{"formula": "InPb4Te5", "sg": "I4/mmm", "case": "(100) face, 9.0 Å thick layer", "xc": "PBEsol", "mean distance to the nearest neighbour [Å]": 3.008, "distance between the film's outermost nuclei [Å]": 8.156, "shortest distance between two atoms [Å]": 2.892}
{"formula": "monoclinic Ga2S3", "case": "(010) face, 13.1 Å thick layer", "xc": "PBE", "mean distance to the nearest neighbour [Å]": 2.269, "distance between the film's outermost nuclei [Å]": 13.01, "shortest distance between two atoms [Å]": 2.192}
{"formula": "Ga2Al3Sb4As", "sg": "R3m", "case": "(11-20) face, 6.5 Å thick layer", "xc": "PBE", "mean distance to the nearest neighbour [Å]": 2.623, "distance between the film's outermost nuclei [Å]": 4.971, "shortest distance between two atoms [Å]": 2.447}
{"formula": "TaNbAsP", "sg": "Imm2", "case": "(010) face, 8.5 Å thick layer", "xc": "PBEsol", "mean distance to the nearest neighbour [Å]": 2.509, "distance between the film's outermost nuclei [Å]": 7.054, "shortest distance between two atoms [Å]": 2.457}
{"formula": "Cs2TeI6", "sg": "Fm-3m", "case": "(111) surface, 13.4 Å film", "xc": "r2SCAN", "mean distance to the nearest neighbour [Å]": 3.208, "distance between the film's outermost nuclei [Å]": 10.29, "shortest distance between two atoms [Å]": 2.947}
{"formula": "Nb2CoCuSn2", "sg": "P3m1", "case": "(11-20) surface, 8.7 Å film", "xc": "PBEsol", "mean distance to the nearest neighbour [Å]": 2.524, "distance between the film's outermost nuclei [Å]": 7.094, "shortest distance between two atoms [Å]": 2.332}
{"formula": "MgZn4S5", "sg": "R3m", "case": "(11-20) face, 5.8 Å thick layer", "xc": "r2SCAN", "mean distance to the nearest neighbour [Å]": 2.285, "distance between the film's outermost nuclei [Å]": 4.213, "shortest distance between two atoms [Å]": 2.240}
{"formula": "CoNiGeSi", "sg": "Pmc21", "case": "(010) face, 5.8 Å thick layer", "xc": "PBEsol", "mean distance to the nearest neighbour [Å]": 2.231, "distance between the film's outermost nuclei [Å]": 4.601, "shortest distance between two atoms [Å]": 2.190}
{"formula": "Ni2TlS2", "sg": "I4/mmm", "case": "(101) surface, 7.1 Å film", "xc": "PBEsol", "mean distance to the nearest neighbour [Å]": 2.297, "distance between the film's outermost nuclei [Å]": 6.256, "shortest distance between two atoms [Å]": 2.088}
{"formula": "chalcopyrite AgInS2", "case": "(110) face, 6.3 Å thick layer", "xc": "r2SCAN", "mean distance to the nearest neighbour [Å]": 2.432, "distance between the film's outermost nuclei [Å]": 4.819, "shortest distance between two atoms [Å]": 2.372}
{"formula": "alpha-Li3Sb", "case": "(0001) face, 8.3 Å thick layer", "xc": "PBE", "mean distance to the nearest neighbour [Å]": 2.660, "distance between the film's outermost nuclei [Å]": 6.533, "shortest distance between two atoms [Å]": 2.611}
{"formula": "1T-HfS2", "case": "isolated sheet, 4-layer", "xc": "PBE+D3(BJ)", "mean distance to the nearest neighbour [Å]": 2.543, "height between the outermost atoms [Å]": 20.20, "mean spacing of the layers [Å]": 5.760}
{"formula": "Fe3Ni2", "sg": "C2/m", "case": "(110) face, 7.5 Å thick layer", "xc": "PBEsol", "mean distance to the nearest neighbour [Å]": 2.331, "distance between the film's outermost nuclei [Å]": 6.664, "shortest distance between two atoms [Å]": 2.278}
{"formula": "Pb3CdS4", "sg": "R-3m", "case": "(11-20) face, 6.2 Å thick layer", "xc": "PBE", "mean distance to the nearest neighbour [Å]": 2.639, "distance between the film's outermost nuclei [Å]": 4.204, "shortest distance between two atoms [Å]": 2.400}
{"formula": "Mg3Au", "sg": "P63/mmc", "case": "(0001) face, 8.5 Å thick layer", "xc": "PBE", "mean distance to the nearest neighbour [Å]": 2.785, "distance between the film's outermost nuclei [Å]": 6.948, "shortest distance between two atoms [Å]": 2.722}
{"formula": "YAl3N4", "sg": "C2/m", "case": "(100) face, 9.9 Å thick layer", "xc": "PBE", "mean distance to the nearest neighbour [Å]": 1.962, "distance between the film's outermost nuclei [Å]": 8.965, "shortest distance between two atoms [Å]": 1.773}